First-principles data

CH3NH2* → CH3NH* + H* on N/Ti-terminated TiN(100) | optB88-vdW//rev-vdW-DF2 (remark: not checked against measurements) | reaction energy (each species adsorbed separately): 0.64 eV
Cu in Fm-3m, in hydrostatic tension | r²SCAN | stiffness of the softest long-wavelength acoustic wave (at 12% mean linear strain): 9.6 GPa
dissociation of gaseous Si(GeH3)Cl3 into SiCl3 and GeH3 | CCSD(T)//ωB97X-D3(BJ) (remark: not checked against measurements) | bond dissociation energy at 0 K: 3.20 eV
the gas-phase reaction SiBrI3 → SiBrI + I2 | r²SCAN-D4//PBE0-D3(BJ) (remark: not checked against measurements) | reaction enthalpy at 298 K: 285.3 kJ/mol
4H-SiC in P63mc, rhodium replacing silicon, on the 2b site with 4 C neighbours at a mean 1.89 Å | r²SCAN with HSE06 band edges | zero phonon line (hole capture at charge 0): 1.76 eV | relaxation energy (hole capture at charge 0): 0.27 eV | mean phonon energy (hole capture at charge 0): 83 meV | lower bound on the Huang Rhys factor (hole capture at charge 0): 3.3 | classical barrier to nonradiative capture (hole capture at charge 0): 2.01 eV | emission width at 300 K (hole capture at charge 0): 0.37 eV
gaseous WO2(NMe2)2 | PBE0-D3(BJ) | dipole moment: 5.03 D | HOMO energy: -6.64 eV | theoretical HOMO-LUMO gap: 5.77 eV | zero-point energy: 448.4 kJ/mol | standard entropy at 298 K: 463 J/(mol K) | harmonic wavenumber of the strongest infrared band: 1006 cm-1
o-HfO2 in Pca21, pair made of nitrogen replacing oxygen and an oxygen vacancy, charge 0, spin 1/2, on the O site with 3 Hf at a mean 2.10 Å and the O site with 4 Hf at a mean 2.18 Å, about C1 symmetry, nucleus: Hf with 6 O at 2.10 to 2.21 Å, with the most spin | DD-PBE0 on HSE06 geometries (remark: the electron may be partly the host's own) | net spin on the atom (in its Voronoi cell): 0.283 electrons
trimethylsilylated α-cristobalite SiO2(101) with 2.4 OSiMe3 and 2.4 OH per nm², etch step (*O)Si(CH3)3 + HBr(g) → (*O)SiBr(CH3)2 + CH4(g) (HBr replacing CH3), 1.63 nm² cell | ωB97M-V//r²SCAN+rVV10 with a CCSD(T) cluster correction (remark: not checked against measurements) | adsorption energy before reaction (negative if bound): -0.36 eV | reaction energy (from the separated reactants to the separated products): -1.10 eV | reaction energy (from the separated reactants to the adsorbed products, before desorption): -1.34 eV | desorption energy of the gaseous product: 0.24 eV
α-Al2O3, pair made of germanium replacing aluminum and an aluminum vacancy, charge -1, spin 1/2, about C1 symmetry, nucleus: Al with 6 O at 1.91 to 1.93 Å, part of the defect, 3.75 Å from the atom with the most spin | DD-PBE0 on HSE06 geometries | quadrupole coupling eQVzz/h of ²⁷Al: 3.73 MHz | net spin on the atom (in its Voronoi cell): 0.000 electrons
amorphous phase of InGaZnO4 (270 K/ps quench), O atom (bonded to 2 In and 1 Zn; 2.84 Å from the defect) at an O vacancy (charge +2; the missing O was bonded to 1 In, 2 Ga and 1 Zn; nearest metals Ga at 2.1 Å, In at 2.2 Å, Ga at 2.3 Å, Zn at 2.4 Å and Ga at 3.6 Å) | LAK on r²SCAN geometries (remark: such values missed their lab check; a learned potential made the glass) | quadrupole coupling C_Q of ¹⁷O: 4.87 MHz
NHNH on the (111) surface of molybdenum | r²SCAN+rVV10//rev-vdW-DF2 (remark: the same calculation in rev-vdW-DF2 missed its lab check on binding energies) | harmonic free energy of adsorption at 10 Pa (200 °C): -2.01 eV | harmonic free energy of adsorption at 10 Pa (300 °C): -1.76 eV | harmonic free energy of adsorption at 10 Pa (400 °C): -1.50 eV
EtSH adsorbed on hydroxylated monoclinic ZrO2(-111), with 4.5 bridging OH per nm², coverage 0.75 per nm², intact | rev-vdW-DF2//r²SCAN+rVV10 (remark: not checked against measurements; at best metastable, as a reacted form is lower in r2SCAN+rVV10) | adsorption energy (negative if bound): -0.81 eV